DFT results

compound; symmetry; case; functional; remark; result
NiO adsorbed on Ni(111); -; -; optB88-vdW//rev-vdW-DF2; the same calculation in rev-vdW-DF2 missed its lab check; "E_ads (negative if bound) -4.07 eV; formation energy with Ni(s), H2O(g) and H2(g) as reference states 1.16 eV"
dried amorphous SiO2 substrate with exposed, strained silicon sites and 1.4 × 10¹⁴ free OH groups per cm²; -; "C atom (in C11H13Hf; bonded to 3 H and Hf) of reacted HfCp2Me2 (split into C11H13Hf (on O) and CH3 (on Si)), coverage 0.69 × 10¹⁴ cm⁻²"; r2SCAN ΔSCF on r2SCAN+rVV10 geometries; "its lab check passed, but had no case like this; one small patch, and a learned potential made the glass; the surface is metastable, as it has a lower form; other products may be lower"; C 1s BE (vs. E_vac of the adsorbate-free surface, one-point calibration to experiment) 288.56 eV
reaction AlH* → Al* + H* on Al-terminated θ-CuAl2(001); -; -; harmonic transition-state theory on rev-vdW-DF2; this method missed its lab check on barriers; "log10(k1/s⁻¹), forward step, T = 200 °C 9.1; log10(k1/s⁻¹), forward step, T = 300 °C 9.8; log10(k1/s⁻¹), forward step, T = 400 °C 10.4; log10 of the site-normalized backward rate constant in s⁻¹ at unit coverages, 300 °C 9.8"
the reaction Ti(NH3)I* → TiI* + NH3* on N/Ti-terminated TiN(100); -; -; RPBE//rev-vdW-DF2; this method puts whole depositions too far uphill; energy change of the surface reaction, each species adsorbed on its own 0.43 eV
the Σ3 (112)[1-10] symmetric tilt grain boundary in CsCl-type NiAl; -; -; PBEsol; not checked against measurements; interfacial work of separation 3.99 J m⁻²
low-density amorphous InGaZnO4 (4.75 g/cm³); -; "Zn atom (bonded to 4 O; 2.96 Å from the defect) at an O vacancy holding one H (charge -1; as H on metal; the missing O was bonded to 2 In and 1 Ga; nearest metals Ga at 1.7 Å, In at 2.6 Å, Ga at 3.2 Å, Zn at 3.3 Å and In at 3.5 Å)"; LAK on r2SCAN geometries; "such values missed their lab check; a learned potential made the glass; it may ionize in a larger cell; metals trap two of the electrons, and in HSE06 such forms are almost never as stable as charge +1"; electric quadrupole interaction constant C_Q(⁶⁷Zn) 15.8 MHz
gaseous HfCl2(Me-amd); -; name: dichloro(N,N'-dimethylacetamidinato)hafnium; ωB97M-V//ωB97X-D3(BJ); not checked against measurements; first adiabatic ionization energy 5.41 eV
cubic Rh; #225; exchange of a solute W atom with a neighboring Rh vacancy, hop length 2.69 Å, hop vector (0, 0.5, 0.5) in units of the lattice vectors a, b, c; LAK + a wind-force scattering model; "the same calculation in r2SCAN missed its lab check; its sign is often wrong in transition metals"; electron-wind parameter K = ρZ_wind for I ∥ jump vector, counted negative when the wind drives the atom along the electron flow 112 μΩ-cm
gas-phase reaction AlEt2Cl + H2O → AlEt2(OH) + HCl; -; -; ωB97M-V//PBE0-D3(BJ); not checked against measurements; "ΔH(298 K) of reaction 31.3 kJ/mol; Gibbs energy change on reaction at 298 K and 1 bar 32 kJ/mol; Gibbs energy change on reaction at 500 K and 1 bar 32 kJ/mol; Gibbs energy change on reaction at 700 K and 1 bar 31 kJ/mol"
gas-phase reaction AlMe2Cl + NH3 → AlMeCl(NH2) + CH4; -; -; PBE0-D3(BJ); "not checked against measurements; the barrier from the reactants' complex may be much higher"; "ΔH‡ (298 K), one step, relative to separated reactants 4.0 kJ/mol; entropy of activation at 298 K and 1 bar (elementary step, from separated reactants) -154 J/(mol K)"
lone calcium adatom on suspended monolayer 1H-WS2 with a tungsten monovacancy; -; -; HSE06+rVV10 on r2SCAN+rVV10 geometries; "not checked against measurements; leaving the opening costs more"; activation energy for penetration of the sheet from its lowest-energy site 1.95 eV
dissociative electron ionisation of an isolated PH2Br molecule into PHBr⁺, atomic hydrogen and 2 outgoing electrons; -; -; r2SCAN-D4//ωB97X-D3(BJ); not checked against measurements; thermochemical threshold at 0 K 12.20 eV
gas-phase dissociative ionization e⁻ + BMe2(NHMe) → BMe(NHMe) + CH3⁺ + 2 e⁻; -; -; CCSD(T)//ωB97X-D3(BJ); not checked against measurements; thermochemical threshold at 0 K 14.17 eV
clean (111) facet of Cu; -; full inhibitor layer of hexafluoroacetylacetone (enol) (bound by Hhfac → C5HO2F6* + ½ H2), grafting density 2.7 molecules/nm², 1.48 nm² simulation cell; RPBE//r2SCAN+rVV10; r2SCAN+rVV10 missed its lab check on layers' densities and losses; "average ΔE of reaction per molecule 1.25 eV; re-adsorption reaction energy of the least strongly bound molecule 1.78 eV"
H/Si(111), coverage 7.8 H nm⁻², adsorbed on the clean 2×2 adatom/rest-atom reconstruction; -; A = 1.53 nm² per surface cell; HSE06//r2SCAN+rVV10; "a rebuilt layer, which a real surface needn't reach; r2SCAN+rVV10 missed its lab check on level shifts"; "E_VBM − E_vac of the slab -5.12 eV; conduction band edge position of the slab vs. vacuum -3.41 eV"
Ge(100)-(2×1), with one H on each dimer atom; -; gain peak (mostly the antisymmetric deformation of CH3 bonded to N) in the infrared difference spectrum (after less before, reacting groups only, field normal to the surface, 20 cm-1 line width) of the step Ge-H* + Hf(NMe2)4 → Ge-Hf(NMe2)3* + HNMe2, 1.3 nm² cell; r2SCAN+rVV10; "not checked against measurements; this method's intensities are noisy on Si and Ge, and weak ones by twofold or more; the product may have lower forms"; infrared intensity per cell of a single line as high as the gain peak 6.5 km/mol
gas-phase reaction ZrMe(OMe)3 → Zr(OMe)3 + Me; -; -; a collision-limit estimate on r2SCAN-D4//PBE0-D3(BJ); not checked against measurements; "upper bound on log10(k∞/s⁻¹) at 200 °C -11.7; upper bound on log10(k∞/s⁻¹) at 300 °C -6.4; upper bound on log10(k∞/s⁻¹) at 400 °C -2.7"
a-Al2O3 on monolayer MoS2; -; "O atom (bonded to 1 S at 1.53 Å and 1 Al at 1.87 Å with an angle of 149°; 0.0 Å from the defect's centre; 0.2 Å into the amorphous Al2O3 from the interface) at an O dangling bond (backed by one Al) (charge +1; 0.2 Å into the amorphous Al2O3 from the interface) in a stack"; PBEsol ΔSCF on HSE06+D3(BJ) geometries; "atoms' shifts narrowly missed their lab check; one small model of the interface; atoms move off their sites"; "O 1s binding energy shift relative to the average inside the defect-free amorphous Al2O3 1.51 eV; initial-state part of ΔEB(O 1s) w.r.t. the mean EB of interior sites in amorphous Al2O3 with the defect absent 2.74 eV; O 1s binding energy shift arising from final-state effects, relative to the average line inside the amorphous Al2O3 in the absence of the defect -1.23 eV"
Ge-Ge bond scission by HF(aq) in GeH(GeH3)(SiH3)-GeH3 (a molecular model of SiGe); -; 3 extra explicit H2O, [etchant] = 1 M, direct route, no adduct; ωB97M-V/SMD//B3LYP-D4; "this method missed its lab check; the change with temperature is unreliable; ωB97M-V's barriers for Ge and SiGe are far above those from measured etch rates"; "ΔG‡(80 °C, largest rise from reactants or any earlier minimum) 174.3 kJ/mol; lg(k/s⁻¹) per bond from Eyring theory at 80 °C and c(etchant) = 1 mol/L -12.9"
gas-phase dissociative ionization e⁻ + Ta(NtBu)(NEtMe)3 → Ta(NEtMe)3 + NtBu⁺ (rearranged) + 2 e⁻; -; -; ωB97M-V//ωB97X-D3(BJ); not checked against measurements; thermochemical threshold at 0 K 12.20 eV
amorphous In-Ga-Zn-O (In:Ga:Zn = 1:3:6); -; "O atom (neighbours Ga at 1.88 Å (which has 4 O), Ga at 1.89 Å (4 O), Ga at 2.30 Å (4 O); 5.26 Å from the defect) at an O vacancy holding one H (charge 0; as H on metal; the missing O was bonded to 1 Ga and 3 Zn; nearest metals Zn at 1.5 Å, Ga at 2.1 Å, Zn at 2.6 Å, Zn at 3.1 Å and Ga at 3.2 Å)"; LAK on r2SCAN geometries; "not checked against measurements; a learned potential made the glass; this form is never the stable one in HSE06"; "¹⁷O Fermi contact term -79.0 MHz; ¹⁷O hyperfine principal value (smallest in magnitude) -64.0 MHz; intermediate-magnitude principal component of the oxygen-17 hyperfine interaction -64.0 MHz; largest-magnitude principal value of the ¹⁷O hyperfine tensor -110 MHz"
amorphous In-Ga-Zn-O (In:Ga:Zn = 1:1:4); -; "O atom (bonded to 4 Zn; 3.12 Å from the defect) at an O vacancy holding one H (charge -1; as H on metal; the missing O was bonded to 1 Ga and 3 Zn; nearest metals Ga at 1.7 Å, Zn at 2.0 Å, Zn at 2.5 Å, Zn at 2.6 Å and Zn at 3.3 Å)"; r2SCAN; "not checked against measurements; a learned potential made the glass; it may ionize in a larger cell; metals trap two of the electrons, and in HSE06 such forms are almost never as stable as charge +1; includes a lasting rearrangement of the glass; without the cell's charged background, about 0.2 eV higher per unit of positive charge; with the core hole its sign may differ"; "initial-state O 1s core-level binding energy shift relative to the O average in the defect-free film 0.06 eV; O 1s binding energy shift in the initial-state approximation, relative to the same atom without the defect 0.22 eV"
3-atom Cu cluster on chlorinated monoclinic HfO2(-111), with 2.3 terminal Cl and 6.9 bridging Cl per nm²; -; lowest-energy configuration found, surface reaction allowed; r2SCAN+rVV10; "this method missed its lab check; it reacts with the surface, and a lower structure may well be missing"; "average adatom–adatom binding energy per atom of the cluster, isolated-adatom reference (positive = attractive) 0.55 eV; formation energy per atom relative to the bulk metal 1.54 eV; Eb = (E_slab + n E_atom − E_cluster/slab)/n 2.59 eV"
amorphous Ga2O3; -; "O atom (bonded to 3 Ga; 3.62 Å from the defect) at interstitial H (charge -1; as a hydroxyl; nearest metals Ga at 2.4 Å, Ga at 2.5 Å, Ga at 2.5 Å, Ga at 2.6 Å and Ga at 2.9 Å)"; r2SCAN; "such values missed their lab check; a learned potential made the glass; metals trap two of the electrons, and in HSE06 such forms are almost never as stable as charge +1"; "¹⁷O QCC (C_Q) 5.97 MHz; EFG tensor asymmetry 0.22"
the gas-phase dissociation In(OMe)3⁻ → In(OMe)2 + OCH3⁻; -; -; ωB97M-V//ωB97X-D3(BJ); not checked against measurements; dissociation energy at 0 K 2.87 eV
N on O's site in amorphous In-Ga-Zn oxide (In:Ga:Zn = 1:4:1); -; at an O site originally bonded to Ga at 1.87 Å, Ga at 2.10 Å, In at 2.18 Å; r2SCAN; "a learned potential made the glass; not checked against measurements, and a related check on crystals missed; one site in one model"; ε(+/-) − Ev 0.89 eV
gaseous Nb4Cl16F4 in the saturated vapor over solid Nb4Cl16F4; -; molecular crystal, space group P-1, Z = 1 in the primitive cell; r2SCAN+rVV10//rev-vdW-DF2; "the same calculation in rev-vdW-DF2 missed its lab check on differences between like compounds; melting and decomposition are ignored"; mole fraction at T(P_vap = 1 Torr) 1.8e-06
chlorine adatom on the (100) face of CoSi with both cobalt and silicon in the terminating layer; -; -; optB88-vdW//rev-vdW-DF2; the same calculation in rev-vdW-DF2 missed its lab check on binding energies; "adsorption Gibbs free energy ΔG_ads(T, p) at T = 200 °C and p = 10 Pa, harmonic approximation -2.42 eV; adsorption Gibbs free energy ΔG_ads(T, p) at T = 300 °C and p = 10 Pa, harmonic approximation -2.21 eV; adsorption Gibbs free energy ΔG_ads(T, p) at T = 400 °C and p = 10 Pa, harmonic approximation -2.01 eV"
CaF2-type CoSi2; -; Si-vacancy-assisted migration of Si-site Ge, path: the lowest for long-range travel; r2SCAN; "a rival form or path lies close; not checked against measurements"; "migration volume ΔVm = ∂Em/∂P 2.5 Å^3; rate of change of the diffusion barrier with equibiaxial tensile strain in the (001) plane, lowest value over orientations -126 meV/%; dE_m/dε for in-plane biaxial strain, (001) plane (ε > 0 in tension, max. over orientations) 41 meV/%; smallest signed change in migration barrier per unit tensile strain over all orientations, uniaxial stress along [100] -48 meV/%; maximum strain derivative of the migration barrier over orientations, uniaxial stress along [100] (tensile strain positive) 56 meV/%"
7.6×10²⁰ cm⁻³ Te-doped SiC (polytype 3C, F-43m, C-site dopant fraction 1.56%); -; periodic dopants in charge state q = 0, undoped lattice parameters from r2SCAN, w/o SOC; LAK on r2SCAN geometries; not checked against measurements; εF − εc for the undoped host with a jellium background at matched electron concentration 0.631 eV
near-interface V_O, SiO2 on Si-strained Si0.5Ge0.5(001); -; layer: amorphous SiO2, distance from interface 2: 2.1 Å, bonded atoms: 2 Si; TASK; "one site in one model; one charge is only metastable; the defect moves or rebonds away from this site; the same calculation in HSE06 missed its lab check"; "(+2/+1) charge transition level above the VBM of Si0.5Ge0.5 -1.08 eV; (+2/0) charge transition level above the VBM of Si0.5Ge0.5 -1.54 eV; (+1/0) charge transition level above the VBM of Si0.5Ge0.5 -2.00 eV"
hexagonal CuSe; -; geometry optimized at the r²SCAN level; HSE06 + Boltzmann transport with a constant mean free path; "the same calculation in r2SCAN missed its lab check; so anisotropic that a polycrystal's value can lie far from the mean"; "single-band carrier concentration at 295 K from the absolute value of the mean RH 1.08 ×10²² cm⁻³; Hall mobility at 295 K divided by the mean free path in nm 2.36 cm² V⁻¹ s⁻¹"